Computed values

CuAgGeSe3 in Cc, monoclinic by DFT-HSE06 => theoretical minimum direct energy gap 0.45 eV